With PBEsol, we obtain for CsCl-type cobalt monosilicide (space group Pm-3m) (keeping the CoAl lattice) a highest spin moment of any atom of 0.599 Bohr magnetons, a polycrystalline shear modulus in the Voigt-Reuss-Hill approximation of 15.48 GPa, a Hill-averaged Young's modulus of 44.94 GPa and a Poisson's ratio (Voigt–Reuss–Hill average) of 0.452.
With PBE, we obtain for a 2D sheet of VTe2 (vanadium ditelluride) a highest spin moment of any atom of 1.049 Bohr magnetons.